Calculated properties

[detailed balance with unit sticking on rev-vdW-DF2] HI adsorbed on Al/Rh-terminated RhAl(110) (remark: this method missed its lab check on binding energies; some starts fell apart, so it may be short-lived): log10 k_des (s⁻¹) at 200 °C = 8.3, log10 k_des (s⁻¹) at 300 °C = 9.4, log10 k_des (s⁻¹) at 400 °C = 10.1
[a collision-limit estimate on r2SCAN-D4//PBE0-D3(BJ)] gas-phase reaction [AlCl2(NEtMe)]2 → 2 AlCl2(NEtMe) (remark: not checked against measurements): log10 of the upper limit to the high-pressure-limit rate constant (s⁻¹) at 200 °C = -8.5, log10 of the upper limit to the high-pressure-limit rate constant (s⁻¹) at 300 °C = -3.3, log10 of the upper limit to the high-pressure-limit rate constant (s⁻¹) at 400 °C = 0.3
[HSE06] cubic BAs, copper-on-boron substitution, q = -2: Cu–As interatomic distance (4 closest As neighbours) = 2.20 Å, k_stretch(Cu–As) for the 4 nearest As atoms = 10.3 eV/Å²
[rev-vdW-DF2 on r2SCAN+rVV10 geometries] Cr single atom + V_Se(top) in free-standing GaSe monolayer (remark: not checked against measurements; the highest hop lies on one face, not in the crossing; leaving the opening costs more): through-plane migration barrier across the sheet from the deepest site = 2.43 eV
[harmonic transition-state theory on r2SCAN+rVV10//rev-vdW-DF2] CH2CC* → CH2* + C2* reaction on silicon-terminated MnP-type RhSi(011) (axes b < a < c) (remark: the same calculation in rev-vdW-DF2 missed its lab check on barriers): log10 k_fwd (s⁻¹) at 200 °C = -1.0, log10 k_fwd (s⁻¹) at 300 °C = 1.5, log10 k_fwd (s⁻¹) at 400 °C = 3.3, 300 °C reverse rate constant per site at unit coverages, log10(k/s⁻¹) = 6.2
[r2SCAN] As substituting for Si at the Σ11 (113)[1-10] symmetric tilt grain boundary in fluorite CoSi2, substituting on the most compressed Si site, one solute atom per 0.94 nm² (remark: not checked against measurements): solute binding energy relative to a substitutional site in bulk CoSi2, negative if bound = 0.36 eV
[r2SCAN on r2SCAN+rVV10 geometries] bond-switching model of amorphous SiO2 at normal density, reaction Si-O + HF → Si-F + H-O of one molecule with one Si-O bond, at one 1.62 Å bond picked for a low transition state, with the attacked Si bonded to 4 O, and the leaving O to 2 Si at an angle of 122° to the bond (remark: barely checked against measurements; the glass is a bond-switching model; probably about 0.2 eV too low, to judge by coupled cluster on molecules; the attacked bond doesn't fully break): transition-state energy relative to the gas-phase molecule and pristine glass = 0.26 eV, reaction barrier measured from the molecule's most stable state beside the bond = 0.62 eV
[r2SCAN] P occupying Si sites at the coincidence-lattice interface of tetragonal WSi2(110) against Ti-terminated TiN(111), one solute atom per 0.71 nm², matched at 4:9 surface cells, rotated by 0.2°, TiN strained by 1.2% and 0.4% (remark: not checked against measurements; an idealized interface, with no sites tried inside the TiN): min E_seg vs. substitutional solute in bulk WSi2 (E_seg < 0: segregation favored) = -0.82 eV
[scalar-relativistic r2SCAN] isolated neutral Si–As atom pair, lowest electronic state found: highest occupied molecular orbital (HOMO) energy at r = 0.5 Å = -1.84 eV, highest occupied molecular orbital (HOMO) energy at r = 0.6 Å = -1.15 eV, highest occupied molecular orbital (HOMO) energy at r = 0.7 Å = -2.35 eV, highest occupied molecular orbital (HOMO) energy at r = 0.8 Å = -2.93 eV, highest occupied molecular orbital (HOMO) energy at r = 0.9 Å = -3.32 eV, highest occupied molecular orbital (HOMO) energy at r = 1 Å = -3.67 eV
[r2SCAN+rVV10] P42/nmc-phase HfO2 whose cation sites are 18.8% Sc and whose O sites are 4.69% vacant, the vacancies compensating the dopant, stress-free, one quasi-random Hf26Sc6O61 cell (remark: this method missed its lab check; the polar phase is strongly distorted; a more distorted form of the stress-free polar phase is lower; the tetragonal cell is distorted, and is tetragonal only on average; nearer to cubic than to tetragonal): energy difference from the polar Pca2_1 phase, E − E(Pca2_1) = -36.9 meV per formula unit
[LAK on r2SCAN geometries] InGaZnO4 in a low-density amorphous state at 4.75 g/cm³, Ga atom (bonded to 5 O; to 4 O without the defect; 3.92 Å from the defect) at an O vacancy holding two H (charge 0; as two H on metals; the missing O was bonded to 2 In and 1 Ga; nearest metals Ga at 1.7 Å, In at 2.0 Å, In at 2.4 Å, Ga at 3.3 Å and Zn at 3.8 Å) (remark: such values missed their lab check; a learned potential made the glass): quadrupole interaction constant C_Q of the ⁷¹Ga nucleus = 10.2 MHz
[r2SCAN ΔSCF] Ge, H(i)–O(i), at the measured lattice, charge +1, atom: Ge with 1 O at 1.91 Å and 3 Ge at 2.42 to 2.44 Å, 1.9 Å from the defect (remark: such values missed their lab check; one k-point can split like atoms by about 0.3 eV): Ge 2p BE shift due to initial-state effects, relative to the perfect lattice = 0.65 eV, ΔEB(Ge 2p) due to final-state effects (vs. the pristine host) = 0.18 eV
[r2SCAN] stack of Al2SiO5 on GaN(0001), interface 1, the Ga face, (0001), of GaN against Al2SiO5 (remark: one small model of the interface; the same calculation in HSE06 missed its lab check): energy by which the VBM of amorphous Al2SiO5 lies below the VBM of GaN = 0.51 eV, CB offset for electrons in GaN at the barrier of amorphous Al2SiO5, EC(a-Al2SiO5) − EC(GaN) = 1.75 eV
[PBEsol] clean Si(001)-2×1, band of the Si-Si stretch of Si bonded to three Cl and Si (mixed with the symmetric Si-Cl stretch of Cl bonded to Si; one mode per cell) at the reacting site after the step SiHCl3(g) → SiCl3* + H* (at the two atoms of one dimer (bare Si and bare Si)), 2.4 nm² cell (remark: the product may have lower forms): vibrational frequency in the harmonic approximation = 530 cm-1
[transition-state theory on optB88-vdW//r2SCAN+rVV10] amorphous Si3N4 surface with 4.3 NH2 nm⁻² and 4.3 NH nm⁻², bis(2,4-dimethylpentadienyl)ruthenium adsorbed on a full inhibitor layer of acetic acid (bound by AcOH + NH2* → C2H3O2* + NH3; 4.3 per nm²), less one molecule per cell,, 1.16 nm² cell (remark: not checked against measurements; one patch of a glass that a learned potential made; the slab has a lower form; with estimated vibrations): Arrhenius Ea for molecular desorption at 250 °C = 0.97 eV, base-10 logarithm of the rate constant for desorption of the intact molecule in s⁻¹ at 150 °C = 7.4, base-10 logarithm of the rate constant for desorption of the intact molecule in s⁻¹ at 250 °C = 9.6, base-10 logarithm of the rate constant for desorption of the intact molecule in s⁻¹ at 350 °C = 11.1
[rev-vdW-DF2] COS adsorbed on TiN(111) with a full monolayer of NH at the next N lattice sites, coverage 1.08 per nm², intact (remark: not checked against measurements; an idealized termination; at best metastable, as a reacted form is lower in r2SCAN+rVV10): adsorption energy E_ads (negative = exothermic) = -0.21 eV